With r2SCAN on HSE06 geometries, we obtain for magnesium incorporated on the hafnium sublattice (Mg_Hf) in monoclinic HfO2 (P21/c, no. 14) (charge -1, spin 1/2, about C1 symmetry, nucleus: Mg with 6 O at 2.02 to 2.25 Å, part of the defect, 2.17 Å from the atom with the most spin) (remark: this charge is never the stable one) a ²⁵Mg nuclear quadrupole coupling constant of 4.45 MHz and a spin-up minus spin-down electron count in the atom's Voronoi cell of -0.004 electrons.
With PBEsol on HSE06 geometries, we obtain for an interstitial hydrogen atom paired with an interstitial hydrogen atom (H_i–H_i) in rock-salt MgO (charge +1, spin 1/2, about D2h symmetry, nucleus: Mg with 6 O at 2.06 to 2.14 Å and 1 H at 2.31 Å, 2.14 Å from the atom with the most spin, mean of 4 alike) (remark: this charge is never the stable one) a ²⁵Mg nuclear quadrupole coupling constant of 1.55 MHz and a spin-up minus spin-down electron count in the atom's Voronoi cell of -0.001 electrons.
With hybrid DFT (HSE06), we obtain for magnesium incorporated on the silicon sublattice paired with an interstitial hydrogen atom (Mg_Si–H_i) in low quartz (SiO2) (charge 0, spin 1/2, about C1 symmetry, nucleus: Mg with 4 O at 1.80 to 1.99 Å, part of the defect, 1.89 Å from the atom with the most spin) a ²⁵Mg nuclear quadrupole coupling constant of -20.5 MHz, an EFG asymmetry parameter η of 0.38, a spin-up minus spin-down electron count in the atom's Voronoi cell of -0.009 electrons, a s-orbital spin population in the atom's PAW sphere of -0.002 electrons, a p contribution to the site's PAW-sphere spin magnetisation of -0.003 electrons and a Nd↑ − Nd↓ in the atom's PAW sphere of -0.001 electrons.
Calculations on magnesium incorporated on the silicon sublattice paired with a carbon vacancy (Mg_Si–V_C) in 4H-SiC (P63mc, no. 186) (4H polytype, charge -1, spin 1/2, on the hexagonal site of C and the quasi-cubic site of Si, about Cs symmetry, nucleus: Mg with 3 C at 2.09 to 2.12 Å, part of the defect, 3.0 Å from the atom with the most spin) with r2SCAN on HSE06 geometries yield a ²⁵Mg nuclear quadrupole coupling constant of 16.6 MHz and a spin-up minus spin-down electron count in the atom's Voronoi cell of 0.029 electrons.
With r2SCAN on HSE06 geometries, we obtain for magnesium incorporated on the silicon sublattice paired with an interstitial hydrogen atom (Mg_Si–H_i) in β-Si3N4 (charge 0, spin 1/2, about Cs symmetry, nucleus: Mg with 4 N at 1.92 to 2.07 Å and 1 H at 2.12 Å, part of the defect, 1.94 Å from the atom with the most spin) a ²⁵Mg nuclear quadrupole coupling constant of 16.8 MHz and a spin-up minus spin-down electron count in the atom's Voronoi cell of -0.002 electrons.